Simulation summary

[TASK] interstitial In atom in the vicinity of the a-HfO2/a-In3GaZn2O8 interface, d = 0.5 Å into a-HfO2 (interface 1), coordination 5 O for charge +3 and 5 O + 1 Zn for charge +1 (remark: one site in one model; a metastable level in HSE06; includes a wider rearrangement of the stack; the defect moves or rebonds away from this site; not converged with the cell's size; the same calculation in HSE06 missed its lab check): thermodynamic transition level ε(+2/+1) relative to the valence band maximum of amorphous In3GaZn2O8 = 0.74 eV
[TASK] V_O with added S near the a-Al2O3/a-In3GaZn2O8 interface, d_int = 0.4 Å (in a-Al2O3, from interface #1) (remark: one site in one model; a metastable level in HSE06; the glass itself may hold the carrier; the same calculation in HSE06 missed its lab check): thermodynamic transition level ε(+1/0) relative to the valence band maximum of amorphous In3GaZn2O8 = 0.30 eV